According to LAK on r2SCAN geometries, a Zn atom (bonded to 5 O; 3.03 Å from the defect) at an O vacancy holding one H (charge -1; as H on metal; the missing O was bonded to 3 In and 1 Zn; nearest metals Zn at 1.6 Å, In at 1.9 Å, In at 2.4 Å, In at 2.4 Å and Ga at 3.5 Å) in non-crystalline InGaZnO4 (remark: such values missed their lab check; a learned potential made the glass; metals trap two of the electrons, and in HSE06 such forms are almost never as stable as charge +1) has a ⁶⁷Zn quadrupolar coupling constant C_Q of 15.7 MHz.